Calculated properties

- an isolated pair of neutral Rb and Ba atoms, lowest electronic state found, relative to the separate atoms: scalar-relativistic PBE0 (remark: not checked against measurements) interaction potential at an internuclear distance of 3.75 Å 0.103 eV, interaction potential at an internuclear distance of 4 Å -0.081 eV
- the aqueous cleavage of the Si-N bond of Si(NH2)2(OH)-NHSiH3 (a cluster model of silicon nitride) by H3PO4 with H3O⁺, 3 further explicit waters, etchant at 1 mol/L, its parts already together, associative path: ωB97M-V/SMD//B3LYP-D4 (remark: this method missed its lab check; no saddle was found, so a constrained structure stands in for it) relative electronic energy of TS4 (Si–N bond breaking, separated reactants set to zero) -106.1 kJ/mol
- α-quartz SiO2 (P3221), Ir on Si's site, net spin 2 μB at charge -3 and 1 μB at charge -4: r2SCAN (remark: the spin is unsure; an unsure charge correction; this method missed its lab check) (4−/3−) thermodynamic transition level above the valence band edge 6.55 eV, (4−/3−) thermodynamic transition level below the conduction band edge 0.05 eV
- gas-phase dissociation Cr(acac) → Cr + acac, acac: acetylacetonato: r2SCAN-D4//ωB97X-D3(BJ) (remark: not checked against measurements) BDE(0 K) 3.35 eV
- amorphous phase of InGaZnO4 (270 K/ps quench), In atom (neighbours O at 2.09, 2.12, 2.21, 2.26 and 2.27 Å; nearest metal Ga at 2.93 Å; 2.42 Å from the defect) at an O vacancy holding one H (charge 0; as H on metal; the missing O was bonded to 1 In, 1 Ga and 2 Zn; nearest metals Ga at 1.8 Å, Zn at 2.1 Å, In at 2.4 Å, Zn at 2.6 Å and Ga at 2.6 Å): HSE06 on r2SCAN geometries (remark: not checked against measurements; a learned potential made the glass; this method's Ga and In couplings were 30 to 70% too small in two measured radicals; the isotropic part lacks core polarization; this form is never the stable one in HSE06) a_iso(¹¹⁵In) 1705 MHz, weakest principal hyperfine coupling to the indium-115 nucleus 1622 MHz, A_mid(¹¹⁵In) (hyperfine principal value of intermediate magnitude) 1626 MHz, principal ¹¹⁵In hyperfine coupling constant of greatest magnitude 1866 MHz
- bare α-Al2O3 (0001) substrate, Cl atom (bonded to Zr, and to Al of the surface; Cl-Zr 2.62 Å, Cl-surface Al 2.27 Å; one of 2 alike) of intact adsorbed ZrCl4, θ = 0.73 nm⁻²: r2SCAN on r2SCAN+rVV10 geometries Cl Bader charge (ground state) -0.74 e, Q_Bader of Cl (final state, incl. core-hole charge) 0.00 e, increase in the adsorbate's Bader electron population with the core hole (an overestimate of the charge transfer) 0.19
- H-terminated Si(001)-(2×1) with one subsurface P atom directly below the reaction site, reaction BH3(g) + H* → BH2* + H2(g) (exchange with a surface group; the two bonds swap partners) at a surface Si atom, periodic surface cell, 2.36 nm²: r2SCAN+rVV10 B-Si bond length of the newly formed bond in the product 1.94 Å
- zinc blende Al0.67Sc0.33N with Ti on 18.8% of the cation sites and compensating vacancies on 6.25% of the cation sites, stress-free, one quasi-random Al20Sc16Ti9N48 cell: r2SCAN (remark: not checked against measurements) relative energy with respect to the wurtzite phase 157.2 meV per formula unit